Computed values

At the r2SCAN level, orthorhombic Ce<sub>3</sub>Ni<sub>4</sub>Si<sub>4</sub> (space group No. 71) shows a minimum Ni–Si interatomic distance of 2.29 Å, a minimum Ce–Ni interatomic distance of 3.04 Å and a minimum Ce–Si interatomic distance of 3.05 Å. According to r2SCAN, L10 FePd (space group P4/mmm) has an average partial charge on iron by Bader partitioning of 0.57 e and an average partial charge on palladium by Bader partitioning of -0.57 e.